Calculated properties

Compound	Space group	System	Functional	Remark	Result
AlBN2	P-4m2, no. 115	-1.2% (001) biaxial strain	DFT (LDA)	-	lowest optical phonon frequency at Γ (imaginary shown as negative) 428.1 cm^-1; average high-frequency dielectric constant 4.779; isotropically averaged refractive index n(λ → ∞) 2.186; birefringence (n_e − n_o) 0.024
CuAu-I ordered In0.5Ga0.5As	-	+0.75% (001) biaxial strain	DFT-PBE	-	lowest optical phonon frequency at Γ (imaginary shown as negative) 60.77 cm^-1
ordered ScIn0.5Al0.5O3	R3, no. 146	-	DFT-PBE	-	lowest optical phonon frequency at Γ (imaginary shown as negative) 157.9 cm^-1
NaNO2	Imm2	-0.8% uniaxial strain along [010]	DFT-PBE	-	lowest optical phonon frequency at Γ (imaginary shown as negative) 130.2 cm^-1
HfGeO4	Pc	-	SevenNet-0+D3(BJ) (machine-learned potential)	-	lowest optical phonon frequency at Γ (imaginary shown as negative) 98.14 cm^-1
Pd7Cu3	C2, no. 5	-	PET-OMat-S (machine-learned potential)	-	lowest optical phonon frequency at Γ (imaginary shown as negative) 76.57 cm^-1
ordered Sc0.25In0.5Al0.25N	C2/m, no. 12	-	MACE-MPA-0 (machine-learned potential)	-	lowest optical phonon frequency at Γ (imaginary shown as negative) 112.5 cm^-1
Al2NP	P3m1, no. 156	-1% (0001) biaxial strain	PBEsol+D3(BJ)	-	lowest optical phonon frequency at Γ (imaginary shown as negative) 138.1 cm^-1
ordered Ba0.5Sr0.5TiO3	Amm2, no. 38	+2.4% (001) biaxial strain	rigid-ion Morse (force field)	doubtful	lowest optical phonon frequency at Γ (imaginary shown as negative) 102.3 cm^-1
TiNbAl2	R-3m	-	PET-OMat-S (machine-learned potential)	-	lowest optical phonon frequency at Γ (imaginary shown as negative) 59.67 cm^-1
ordered Sn0.5Ge0.25Si0.25	P21/m, no. 11	-	DFT (LDA)	-	lowest optical phonon frequency at Γ (imaginary shown as negative) 47.52 cm^-1
Zn4S3Se	Pm	-	DFT-PBEsol	-	lowest optical phonon frequency at Γ (imaginary shown as negative) 58.62 cm^-1; average high-frequency dielectric constant 6.428; isotropically averaged refractive index n(λ → ∞) 2.535
ordered Mg0.375Hg0.375Zn0.25S	C2/m, no. 12	-	MACE-MPA-0+D3(BJ) (machine-learned potential)	-	lowest optical phonon frequency at Γ (imaginary shown as negative) -79.94 cm^-1
Ba2SrHf3O9	P4/mmm	-	SevenNet-l3i5 (machine-learned potential)	-	lowest optical phonon frequency at Γ (imaginary shown as negative) 33.24 cm^-1
TiAu2	I4/mmm, no. 139	-0.8% (001) biaxial strain	DFT-PBEsol	-	lowest optical phonon frequency at Γ (imaginary shown as negative) 123.0 cm^-1
VTaSi2	Pmm2, no. 25	-	MACE-MPA-0 (machine-learned potential)	doubtful: it relaxed to a cell whose proportions differ from the given one's by over 8%	lowest optical phonon frequency at Γ (imaginary shown as negative) 139.1 cm^-1
GeSi3	P3m1	-	DFT-PBE	-	lowest optical phonon frequency at Γ (imaginary shown as negative) 88.63 cm^-1
HfVO4	P-4m2	-	CHGNet 0.3.0 (machine-learned potential)	-	lowest optical phonon frequency at Γ (imaginary shown as negative) -164.3 cm^-1
In3PSb2	I4/mmm, no. 139	-	SevenNet-0 (machine-learned potential)	-	lowest optical phonon frequency at Γ (imaginary shown as negative) -94.77 cm^-1
Ge3Si	P-6m2	-3% uniaxial strain along [0001]	DFT-r2SCAN	-	lowest optical phonon frequency at Γ (imaginary shown as negative) 49.30 cm^-1
C	-	2D form, in-plane ε_xx = ε_yy = +3.2%	LCBOP (force field)	-	lowest optical phonon frequency at Γ (imaginary shown as negative) 832.1 cm^-1
WZ AlAs	-	uniaxially strained by +1.5% along [1-100], zero transverse strain	CHGNet 0.3.0 (machine-learned potential)	-	lowest optical phonon frequency at Γ (imaginary shown as negative) 65.61 cm^-1
rock salt TaC	Fm-3m, no. 225	+3% [001] uniaxial strain	PET-MAD-S 1.6 (machine-learned potential)	-	lowest optical phonon frequency at Γ (imaginary shown as negative) 419.2 cm^-1
Li2ZrWO6	R3	-	PET-OMat-S (machine-learned potential)	-	lowest optical phonon frequency at Γ (imaginary shown as negative) 156.3 cm^-1